Computed values

| compound | symmetry | theory | remark | net magnetic moment μ [Bohr magnetons per atom] | observed |
|---|---|---|---|---|---|
| zinc selenide (ZnSe) | Fm$\bar{3}$m | r²SCAN | - | 0.00 | - |
| MgCu$_{2}$O$_{4}$ | Fd$\bar{3}$m | GGA-PBEsol | - | 0.00 | - |
| AlMnAu$_{2}$ | Cmmm | r²SCAN | - | 0.00 | AlMnAu2 (Fm-3m): saturation moment per atom 0.775 μB |
| sodium hydroxide (NaOH) | Pnma | r²SCAN+rVV10 | - | 0.00 | - |
| Ag3TaTe4 | P-43m | r²SCAN+rVV10 | - | 0.00 | - |
| ReMnBr$_{6}$ | Pnnm | r²SCAN+U | the magnetic order is undecided | 0.00 | - |
| PbGeTeS | P2$_{1}$/m | GGA-PBE | - | 0.00 | - |
| Co$_{3}$GeSi$_{2}$ | Pnma | r²SCAN | - | 0.00 | - |
| Mn$_{2}$CoCs$_{2}$Te$_{4}$ | P4$_{2}$22 | r²SCAN+rVV10 | - | 0.00 | - |
| TiNF | P4/nmm | r²SCAN+rVV10 | - | 0.00 | - |
| Zr$_{2}$Cs$_{5}$Br$_{2}$F$_{11}$ | C2/m | r²SCAN | - | 0.00 | - |
| NaCl-type sodium bromide | - | r²SCAN+rVV10 | - | 0.00 | - |
| YGa | Cmcm | r²SCAN | - | 0.13 | - |
| Bi$_{2}$Ca$_{2}$Sr | Cmc2$_{1}$ | r²SCANh | - | 0.00 | - |
| zinc pyroarsenate (Zn$_{2}$As$_{2}$O$_{7}$) | C2/m | r²SCAN+rVV10 | - | 0.00 | - |
| SnPdSc | P$\bar{6}$2m | r²SCAN | - | 0.00 | - |